DFT results

Crystal, Symmetry, Case, Functional, Remark, Result
Cd6BeTe7, "R3, #146", -, DFT (PBEsol), -, elastic stiffness c13 28.98 GPa; elastic stiffness c33 75.52 GPa; elastic stiffness c44 14.65 GPa; Hill-averaged Poisson ratio 0.332; vL (polycrystal) 3.363 km/s; transverse acoustic velocity vT in polycrystalline form 1.688 km/s
V2SnHf2Se10, "P-3m1, #164", -, DFT-LDA, -, "elastic stiffness c13 16.10 GPa; elastic stiffness c33 56.20 GPa; elastic stiffness c44 15.17 GPa; maximum site-projected spin moment 1.114 μ_B; magnetocrystalline anisotropy energy (MAE, easy axis positive) -0.016 meV/atom; magnetocrystalline anisotropy energy per unit volume (positive values favor an easy axis) -0.117 MJ/m³"
Sr2TeI2, "R-3m, #166", -, DFT-LDA, -, elastic stiffness c13 16.01 GPa; elastic stiffness c33 31.42 GPa; elastic stiffness c44 11.88 GPa; Hill-averaged Poisson ratio 0.287
Cu3V, "P6_3/mmc, #194", -, HISS, not the ground state, elastic stiffness c13 53.15 GPa; elastic stiffness c33 205.4 GPa; elastic stiffness c44 36.98 GPa; maximum site-projected spin moment 2.506 μ_B; Hill-averaged Poisson ratio 0.316; vL (polycrystal) 4.759 km/s
1T-tantalum(IV) telluride, "P-3m1, #164", -, rev-vdW-DF2, -, elastic stiffness c13 18.33 GPa; elastic stiffness c33 41.40 GPa; elastic stiffness c44 18.58 GPa; Hill-averaged Poisson ratio 0.220
ordered AlSe0.5S0.5, "R3m, #160", -, rev-vdW-DF2, -, elastic stiffness c13 10.58 GPa; elastic stiffness c33 35.84 GPa; elastic stiffness c44 8.97 GPa; Hill-averaged Poisson ratio 0.251
Bi2Sr3O4Te2, "R-3m, #166", -, HSE06+D3(BJ), -, elastic stiffness c13 36.10 GPa; elastic stiffness c33 85.46 GPa; elastic stiffness c44 30.36 GPa; Hill-averaged Poisson ratio 0.295; vL (polycrystal) 3.775 km/s; transverse acoustic velocity vT in polycrystalline form 2.037 km/s
IrRbS2, "P6_3/mmc, #194", -, r2SCAN meta-GGA, -, elastic stiffness c13 42.63 GPa; elastic stiffness c33 97.25 GPa; elastic stiffness c44 36.02 GPa; Hill-averaged Poisson ratio 0.265; vL (polycrystal) 4.465 km/s; transverse acoustic velocity vT in polycrystalline form 2.524 km/s
Pt5Mn3, "P4/mmm, #123", -, DFT (PBEsol), not the ground state, elastic stiffness c13 176.3 GPa; elastic stiffness c33 270.7 GPa; elastic stiffness c44 96.05 GPa; maximum site-projected spin moment 3.586 μ_B; Hill-averaged Poisson ratio 0.343; vL (polycrystal) 4.229 km/s
CuCo3Ti2, "R-3m, #166", -, DFT (PBEsol), -, elastic stiffness c13 122.2 GPa; elastic stiffness c33 278.2 GPa; elastic stiffness c44 88.21 GPa; maximum site-projected spin moment 0.520 μ_B; Hill-averaged Poisson ratio 0.295; vL (polycrystal) 6.391 km/s
Al2Rh3Fe, "P4/mmm, #123", -, DFT (PBEsol), -, "elastic stiffness c13 171.8 GPa; elastic stiffness c33 312.8 GPa; elastic stiffness c44 128.0 GPa; maximum site-projected spin moment 3.111 μ_B; magnetocrystalline anisotropy energy (MAE, easy axis positive) -0.004 meV/atom; magnetocrystalline anisotropy energy per unit volume (positive values favor an easy axis) -0.045 MJ/m³"
Ti2MgC, "R3m, #160", -, r2SCAN meta-GGA, -, elastic stiffness c13 29.79 GPa; elastic stiffness c33 189.6 GPa; elastic stiffness c44 12.06 GPa; Hill-averaged Poisson ratio 0.338
GaBPAs, R3m, -, BEEF-vdW, -, elastic stiffness c13 35.45 GPa; elastic stiffness c33 230.6 GPa; elastic stiffness c44 62.73 GPa; Hill-averaged Poisson ratio 0.194; calculated Vickers hardness (empirical relation) 10.59 GPa; vL (polycrystal) 6.463 km/s
tantalum monosulfide, "I4_1md, #109", -, r2SCAN meta-GGA, -, elastic stiffness c13 147.0 GPa; elastic stiffness c33 296.7 GPa; elastic stiffness c44 103.6 GPa; Hill-averaged Poisson ratio 0.292; vL (polycrystal) 5.478 km/s; transverse acoustic velocity vT in polycrystalline form 2.971 km/s
ZnPdY2, "P4/mmm, #123", -, r2SCAN meta-GGA, -, elastic stiffness c13 53.82 GPa; elastic stiffness c33 112.3 GPa; elastic stiffness c44 33.06 GPa; Hill-averaged Poisson ratio 0.306; vL (polycrystal) 4.328 km/s; transverse acoustic velocity vT in polycrystalline form 2.288 km/s
Al3N2As, R32, -, rVV10, -, elastic stiffness c13 8.94 GPa; elastic stiffness c33 21.89 GPa; elastic stiffness c44 0.36 GPa; Hill-averaged Poisson ratio 0.328
MnNi3La2Si4, "P-4m2, #115", -, r2SCAN meta-GGA, -, elastic stiffness c13 85.89 GPa; elastic stiffness c33 174.5 GPa; elastic stiffness c44 88.26 GPa; maximum site-projected spin moment 3.531 μ_B; Hill-averaged Poisson ratio 0.264; vL (polycrystal) 5.685 km/s
Cd2BeSe2Te, "P3m1, #156", -, DFT (PBEsol), -, elastic stiffness c13 36.85 GPa; elastic stiffness c33 103.5 GPa; elastic stiffness c44 16.98 GPa; Hill-averaged Poisson ratio 0.334; vL (polycrystal) 3.821 km/s; transverse acoustic velocity vT in polycrystalline form 1.907 km/s
CdSr4S5, "I4/mmm, #139", -, r2SCAN meta-GGA, -, elastic stiffness c13 24.05 GPa; elastic stiffness c33 120.3 GPa; elastic stiffness c44 26.43 GPa; Hill-averaged Poisson ratio 0.243; vL (polycrystal) 5.035 km/s; transverse acoustic velocity vT in polycrystalline form 2.932 km/s
AlInB2P4, "I-42m, #121", -, r2SCAN meta-GGA, -, elastic stiffness c13 69.92 GPa; elastic stiffness c33 230.8 GPa; elastic stiffness c44 85.36 GPa; Hill-averaged Poisson ratio 0.229; calculated Vickers hardness (empirical relation) 10.91 GPa; vL (polycrystal) 7.603 km/s
AgScSe2, "P3m1, #156", -, DFT (PBEsol), -, elastic stiffness c13 56.81 GPa; elastic stiffness c33 106.5 GPa; elastic stiffness c44 11.36 GPa; Hill-averaged Poisson ratio 0.384; vL (polycrystal) 4.010 km/s; transverse acoustic velocity vT in polycrystalline form 1.741 km/s
CdAgPS4, "I-4, #82", -, DFT-LDA, -, elastic stiffness c13 40.94 GPa; elastic stiffness c33 60.24 GPa; elastic stiffness c44 20.77 GPa; Hill-averaged Poisson ratio 0.356; vL (polycrystal) 3.812 km/s; transverse acoustic velocity vT in polycrystalline form 1.801 km/s
Bi2AuPd, "P-3m1, #164", at 2 GPa, WC, -, elastic stiffness c13 77.88 GPa; elastic stiffness c33 158.7 GPa; elastic stiffness c44 35.57 GPa; Hill-averaged Poisson ratio 0.393; vL (polycrystal) 3.267 km/s; transverse acoustic velocity vT in polycrystalline form 1.371 km/s
GaAl3S4F4, "P3m1, #156", -, rVV10, -, elastic stiffness c13 17.63 GPa; elastic stiffness c33 37.35 GPa; elastic stiffness c44 11.15 GPa; Hill-averaged Poisson ratio 0.275
HfPd, P4/nmm, -, DFT (PBEsol), -, elastic stiffness c13 119.6 GPa; elastic stiffness c33 221.2 GPa; elastic stiffness c44 77.63 GPa; Hill-averaged Poisson ratio 0.333; vL (polycrystal) 4.081 km/s; transverse acoustic velocity vT in polycrystalline form 2.041 km/s
TlYSeTe, "P-6m2, #187", -, DFT (PBEsol), -, elastic stiffness c13 27.72 GPa; elastic stiffness c33 72.25 GPa; elastic stiffness c44 25.43 GPa; Hill-averaged Poisson ratio 0.266; vL (polycrystal) 3.187 km/s; transverse acoustic velocity vT in polycrystalline form 1.798 km/s
Ta2Re, I4/mmm, -, HSE12, -, elastic stiffness c13 163.9 GPa; elastic stiffness c33 446.7 GPa; elastic stiffness c44 150.5 GPa; Hill-averaged Poisson ratio 0.259; vL (polycrystal) 5.151 km/s; transverse acoustic velocity vT in polycrystalline form 2.936 km/s
BiIn2Se, "R-3m, #166", on the lattice of In2BiTe, DFT-LDA, -, elastic stiffness c13 30.60 GPa; elastic stiffness c33 53.23 GPa; elastic stiffness c44 20.82 GPa; Hill-averaged Poisson ratio 0.328; vL (polycrystal) 2.801 km/s; transverse acoustic velocity vT in polycrystalline form 1.417 km/s
Ni2IrTa, "P4/mmm, #123", -, HSE06 hybrid DFT, -, elastic stiffness c13 192.6 GPa; elastic stiffness c33 382.9 GPa; elastic stiffness c44 161.7 GPa; Hill-averaged Poisson ratio 0.293; vL (polycrystal) 5.361 km/s; transverse acoustic velocity vT in polycrystalline form 2.901 km/s
L10 PtV, -, -, r2SCAN meta-GGA, -, elastic stiffness c13 159.7 GPa; elastic stiffness c33 451.0 GPa; elastic stiffness c44 168.9 GPa; Hill-averaged Poisson ratio 0.261; vL (polycrystal) 5.642 km/s; transverse acoustic velocity vT in polycrystalline form 3.210 km/s
Sb2S2Se, "R3m, #160", -, rev-vdW-DF2, -, elastic stiffness c13 21.75 GPa; elastic stiffness c33 41.03 GPa; elastic stiffness c44 23.07 GPa; Hill-averaged Poisson ratio 0.239
GaFeMoC, "P-3m1, #164", -, r2SCAN meta-GGA, -, elastic stiffness c13 169.5 GPa; elastic stiffness c33 298.1 GPa; elastic stiffness c44 108.8 GPa; maximum site-projected spin moment 1.495 μ_B; Hill-averaged Poisson ratio 0.321; vL (polycrystal) 6.035 km/s